- PdCr₂Te₄ (#141): GGA-PBEsol lattice constant a 7.852 Å, lattice constant c 11.05 Å
- ordered PbS₀.₁₂₅Se₀.₈₇₅ (#47), neutral antisite S on the Se sublattice (site 3 of 4), relative to the pure elements, supercell of 32 atoms: AM05 (remark: doubtful: it includes the strain energy of another functional's geometry) defect formation energy 0.21 eV
- (111)-oriented Ti₆CSb₂ surface (#225), 14.3-Å-thick slab: HSE work function 4.09 eV
- CaScNi2Al4 (Amm2), (010) surface, 10.0 Å film: optPBE-vdW density of states within about 0.2 eV of the Fermi level 0.624 states/eV per atom